Calculated properties

Within r2SCAN meta-GGA, the Y-Sc compound Y2Sc3 [I4/mmm, no. 139] is found to have a bulk elastic modulus of 46 GPa.
Within r2SCAN meta-GGA, the Ti-Mo-Ga compound Ti4Mo3Ga [Pmmm, no. 47] is found to have a plasma frequency ω_p of 4.60 eV, an RMS Fermi velocity of 3.73 ×10⁵ m/s, a bulk resistivity × electron mean free path of 9.55 ×10⁻¹⁶ Ω m², a lowest plasma frequency ω_p of 2.89 eV, a Drude plasma energy (maximum over directions) of 6.44 eV and a ρλ along the most favorable axis of 5.06 ×10⁻¹⁶ Ω m².
TaPd7Pt4 [P-1] was studied in r2SCAN meta-GGA, where its DOS at E_F with SOC equals 0.85 per eV per atom.
the Eu-Ir-Ga compound Eu2IrGa3 [P6_3/mmc, no. 194] was studied in r2SCAN meta-GGA, where its closest Ir–Ga contact distance equals 2.66 Å and its closest Eu–Ga contact distance equals 3.12 Å.
Ca3Pd3Pt [Cmcm] was studied in r2SCAN meta-GGA, where its unscreened Drude plasma frequency ħω_p equals 3.22 eV, its lowest bare plasma energy over all polarisations equals 2.69 eV, its lowest plasmon energy ħω_pl equals 9.19 eV, its Q_LSP (−ε′/ε″) at 633 nm equals 0.09, its α_s (opaque sample) equals 47 % and its T_vis of a 10 nm film equals 33 %.
Within r2SCAN meta-GGA, the Mn-Fe-Ru compound MnFe2Ru [I4/mmm, no. 139] is found to have an imaginary part of the interband dielectric function at 0.5 eV of 58, an imaginary part of the interband dielectric function at 0.75 eV of 58, an imaginary part of the interband dielectric function at 1 eV of 37, an imaginary part of the interband dielectric function at 1.25 eV of 26, an imaginary part of the interband dielectric function at 1.5 eV of 25 and an imaginary part of the interband dielectric function at 2 eV of 35.
Within r2SCAN meta-GGA, the Ag-Au-Al compound Ag2Au3Al [Cmmm, no. 65] is found to have a CIELAB lightness of 88, a CIELAB a* (+ red, − green) of 4, a b* (CIELAB color) of 3 and a chroma C* of 4.
Within r2SCAN meta-GGA, Y2Ge2O7 [P-1, no. 2] is found to have an energy spacing of the two uppermost valence bands of 0.05 eV.